Calculated properties

According to r2SCAN, InB3AsSb3 (Pmm2) has a mass density of 5.578 g/cm³, a mean distance to the closest neighbouring atom of 2.314 angstrom, an a of 3.481 angstrom, a cell parameter along the b axis of 3.521 angstrom, a unit-cell edge length c of 14.27 angstrom and a mean distance between the boron site and the 4 closest atoms of 2.196 angstrom.
According to HSE03, BSiAsN4 (R3) (with the lattice vectors of BSiPN4) has a theoretical Eg (direct) of 6.014 eV.